{"formula": "rutile TiO2 with 3 substitutional B_Ti and 1 interstitial B in 16 formula units", "case": "lowest-energy arrangement identified, zero stress, space group P1, ideal rutile cell setting with a ≤ b", "xc": "LDA", "remark": "not checked against measurements; the rutile cell can't hold a distortion that may lower it; undoped rutile TiO2 comes out much too soft; includes local shifts around the defects", "mean polar off-centring of titanium along the a axis [Å]": 0.068, "mean polar off-centring of titanium along the b axis [Å]": 0.030, "average polar displacement of Ti along c [Å]": 0.028}
{"formula": "Ruddlesden-Popper-type Sr5Ti4O13 with zirconium substituting for 2 of the titanium atoms in 2 formula units", "case": "lowest arrangement found, stress-free, space group Cc, the ideal Ruddlesden-Popper cell's axes a ≤ b", "xc": "PBEsol", "remark": "not checked against measurements; includes local shifts around the defects", "mean polar off-centring of titanium along the a axis [Å]": 0.027, "mean polar off-centring of titanium along the b axis [Å]": 0.027, "average polar displacement of Ti along c [Å]": 0.009}